First-principles data

| crystal | space group | theory | volume per atom [Å³/atom] |
|---|---|---|---|
| Ag3AuIn4N4I4 | C2, no. 5 | PET-OMat-S (machine-learned potential) | 25.1 |
| SiGe | P-6m2 | DFT-r2SCAN | 21.4 |